First-principles data

When SrCu2Se2 (I4/mmm) is calculated with GGA-PBEsol (remark: doubtful), the m_h* (harmonic average over directions) is 1.043 m_0.

When K₃VSe₄ (I4̄3m) is calculated with GGA-PBEsol, the m_h* (harmonic average over directions) is 0.855 m_0, the elastic stiffness constant C11 is 39.06 GPa, the elastic stiffness constant C12 is 5.84 GPa and the elastic stiffness constant C44 is -4.04 GPa.

When AgBGeO₄ (I4̄) is calculated with MS-PBEl (remark: doubtful), the m_h* (harmonic average over directions) is 3.284 m_0.

We ran GGA-PBEsol on LiRhS2 (P-3m1) and found that its m_h* (harmonic average over directions) is 1.144 m_0, its Hill shear modulus is 41.22 GPa, its Young's modulus (Voigt–Reuss–Hill average) is 104.6 GPa, its elastic stiffness constant C11 is 176.6 GPa and its elastic stiffness constant C12 is 62.91 GPa.

When Rb₂CdF₂I₂ (I4/mmm) is calculated with GGA-PBEsol (remark: doubtful), the m_h* (harmonic average over directions) is 1.548 m_0.

When Cd6Se3TeS2 (P31m) is calculated with GGA-PBEsol, the m_h* (harmonic average over directions) is 0.233 m_0, the Hill shear modulus is 15.42 GPa, the Young's modulus (Voigt–Reuss–Hill average) is 42.16 GPa, the ω_max(Γ) of the simulation cell is 274.1 cm^-1, the energy relative to the composition-weighted average of Cd₂SeTe and Cd₂SeS in their P3m1 forms is -4.215 meV per atom and the ν_H is 0.367.

We ran r2SCAN+D3(BJ)-ATM on BaSrBi2S5 (Cm) (remark: doubtful) and found that its m_h* (harmonic average over directions) is 0.422 m_0.

We ran LDA on BaMgPH (P3m1) and found that its m_h* (harmonic average over directions) is 0.556 m_0.

We ran GGA-PBEsol on Ag2TaAsO6 (P-1) (remark: doubtful) and found that its m_h* (harmonic average over directions) is 2.487 m_0.

When PoTeCl₂ (C2/m) is calculated with LDA (remark: doubtful: the gap is so narrow that the bands may be inverted), the m_h* (harmonic average over directions) is 0.837 m_0.

We ran GGA-PBEsol on MgSnS3 (Pnma) and found that its m_h* (harmonic average over directions) is 0.364 m_0, its Hill shear modulus is 17.79 GPa, its Young's modulus (Voigt–Reuss–Hill average) is 49.16 GPa, its ν_H is 0.382 and its longitudinal sound speed in the polycrystalline material is 4.872 km/s.

When PbLaAgSeTe₂ (Cmcm) is calculated with LDA, the m_h* (harmonic average over directions) is 0.576 m_0.

We ran mBEEF on SrSnHgO₂Cl₂ (Cm) (remark: doubtful) and found that its m_h* (harmonic average over directions) is 1.924 m_0.

We ran GGA-PBEsol on HgSb₂Se₂Cl₂ (C2/m) (remark: doubtful) and found that its m_h* (harmonic average over directions) is 0.414 m_0.

When Mg₂Pb₃S₄Se (R3m) is calculated with r2SCAN+SOC, the m_h* (harmonic average over directions) is 0.698 m_0.

When HfTi₃Ge₂C₆ (P3m1) is calculated with GGA-PBEsol, the m_h* (harmonic average over directions) is 1.500 m_0, the Hill shear modulus is 54.46 GPa, the Young's modulus (Voigt–Reuss–Hill average) is 147.3 GPa, the elastic stiffness constant C11 is 278.6 GPa and the elastic stiffness constant C12 is 119.1 GPa.